PET-OMAD-S (machine-learned potential) predicts that Zn₄HgTe₅ in No. 160 has an elastic stiffness coefficient c44 of 17.06 GPa, a Poisson's ratio ν_H in the Hill approximation of 0.318, a longitudinal sound velocity v_l (polycrystalline) of 3.397 km s⁻¹, a transverse sound velocity v_t of the polycrystalline aggregate of 1.756 km s⁻¹ and a Debye temperature (elastic) of 189.9 K.
DFT-PBEsol predicts that the (11-20) surface of TaVB4 in P6/mmm (6.1 Å film) has a surface formation energy of 3.13 J/m^2.
DFT-r2SCAN predicts that a (100) slab of NiCrSrP₂ in No. 119 (3.8 Å thick) has a density of electronic states g(E) within roughly 0.2 eV on either side of the Fermi level of 0.669 states/eV per atom, a spin polarization around the Fermi energy of 12.70 % and a largest atomic spin magnetic moment of 3.074 Bohr magnetons.
DFT-r2SCAN gives Ti₃Hf₃TeS₅Se₆ in No. 143 (distant dopant pair) (remark: doubtful: it includes the strain energy of another functional's geometry) an E_int of the pair (< 0 for attraction) of -0.515 eV.
DFT-r2SCAN gives MgZnGaPN4 in Pc a ΔH_f of -0.78 eV/atom.
SevenNet-l3i5 (machine-learned potential) gives the (001) surface of W2Mo9 in C2/m (10.9 Å film) a surface formation energy of 3.68 J/m^2.
DFT-PBEsol gives MoTi₂ZrGe₂ in No. 99 a mean atomic volume of 16.2 Å^3/atom.
DFT-r2SCAN gives the (100) surface of K2LiScCl6 in I4/m (13.8 Å film) a surface formation energy of 0.32 J/m^2.
DFT-r2SCAN gives a neutral missing N atom (site 3 of 6) in InSc₄YN₆ in No. 156 (supercell of 36 atoms) a mean outward NN displacement Δr around the defect of 0.107 Å and a maximum change in position of a host atom of 0.110 Å.
DFT-PBEsol predicts that molybdenum hemicarbide (Mo₂C) in No. 60 has a density of electronic states g(E) within roughly 0.4 eV on either side of the Fermi level of 0.560 states/eV per atom.
DFT-HSE06 gives Sb substituting for P (8-fold site) in Rh₄ScLa₂P₃ in No. 115 (substituted fraction x = 1/12) a density of electronic states g(E) within roughly 0.4 eV on either side of the Fermi level of 0.386 states/eV per atom.
v2-sregTM predicts that In substituting for Mg in VMgO₃ in No. 63 (substituted fraction x = 1/6) has a total spin magnetic moment of the cell of 7.076 Bohr magnetons and a largest atomic spin magnetic moment of 1.118 Bohr magnetons.
DFT-PBEsol gives D019 Co₃Ti a theoretical band gap of 0.00 eV.
DFT-r2SCAN gives Ag3SeF2 in Immm a mean atomic volume of 16.8 Å^3/atom.
DFT (LDA) predicts that a (110) slab of ZnAu₂Hf in No. 225 (6.9 Å thick) has a surface formation energy of 2.00 J/m^2.
DFT-r2SCAN gives rhombohedral lanthanum cobaltate an a of 5.428 Å, a unit cell dimension c of 12.96 Å, a theoretical density of 7.405 g cm⁻³, an average nearest-neighbor distance ⟨d_NN⟩ of 2.024 Å and a mean interatomic distance between cobalt and its 6 nearest neighbouring atoms of 1.928 Å. As measured, it has a = 5.444, c = 13.097 Å (rhombohedral perovskite, powder, hexagonal axes, X-ray diffraction) and a density of 7.28 g/cm³ (298 K, from lattice constants).
rVV10 predicts that a (0001)-oriented film of NiBa₂F₆ (film thickness ~9 Å, plane indexed on the ordered lattice, Sr replacing the outermost Ba atoms) has a largest atomic spin magnetic moment of 1.657 Bohr magnetons.
DFT-HSE06 gives a neutral O interstitial in CoHfF6 in R-3 (32-atom cell) (remark: doubtful) a theoretical maximum gap around the Fermi energy of 2.779 eV and a theoretical occupied-unoccupied gap of 0.000 eV.
HSE06@PBE predicts that a (010) slab of GeSiO₄ in No. 7 (21.2 Å thick) has a theoretical min. direct gap of 4.959 eV.
DFT-HSE06 predicts that a neutral missing Ba atom in Al₂Pt₂Ba in No. 129 (30-atom cell, μ_i = μ_i(pure element)) (remark: doubtful: it includes the strain energy of another functional's geometry) has a defect formation enthalpy ΔH_f of 2.98 eV.
DFT-PBEsol gives a (010) slab of ZnSr₂GeN in No. 11 (9.4 Å thick) a workfunction of 3.22 eV.
revTPSS gives Li2PbGeSe4 in I-42m a reciprocal of the direction-averaged inverse hole effective mass of 0.555 m_0.
DFT-r2SCAN gives Y substituting for Ba in K2NiF4-type dibarium stannate (substituted fraction x = 1/10) (remark: doubtful: a missing or small moment may come from starting with too little spin, or none) a substitution energy E_sub of 0.73 eV.
N12 predicts that a (001) film of Rb2HgGeSe4 (about 14 Å thick (on the ordered crystal's own axes), with Te for the outermost Se) (remark: doubtful: the cells may differ in a second way, such as a distortion that only some of them made, so their differences needn't come from the stated change) has an EA of 3.38 eV.
DFT-r2SCAN predicts that Pb substituting for Bi (5-fold site) in Ba2SrPd4Bi3 in C222 (1 in 9) has a density of electronic states g(E) within roughly 0.4 eV on either side of the Fermi level of 0.460 states/eV per atom.
PBEsol+DMFT gives the (100) surface of FeCoSn4 in I422 (12.6 Å film) a maximum dynamically screened moment of a d shell in the paramagnetic state of 1.344 Bohr magnetons, a largest unscreened (instantaneous) d-shell local moment of 2.064 Bohr magnetons and a quasiparticle mass enhancement 1/Z of 2.201.
SOGGA gives Au substituting for W in CaWO4 in I41/a (1 in 8) (remark: doubtful: it includes the strain energy of another functional's geometry) a substitution energy E_sub of 13.05 eV.
DFT-PBEsol gives a (110) slab of AlRbS₂ in No. 40 (10.5 Å thick) an EA of 2.86 eV.
DFT-HSE06 gives Ir substituting for Co in Co2NiGa3 in P4/mmm (1 in 8) (remark: doubtful: it includes the strain energy of another functional's geometry) a substitution energy E_sub of -0.97 eV.
DFT-r2SCAN gives KTiS2 in R3m an a of 3.587 Å and a unit cell dimension c of 22.16 Å.
DFT-r2SCAN predicts that AuHf₄C₂P in No. 187 has an a of 3.363 Å, a unit cell dimension c of 12.89 Å, a theoretical density of 12.71 g cm⁻³, an average nearest-neighbor distance ⟨d_NN⟩ of 2.428 Å and a shortest interatomic distance d_min of 2.317 Å.
DFT-HSE06 gives the (11-20) surface of YNi2CuGa4 in R-3m (4.1 Å film) a theoretical band gap of 0.00 eV.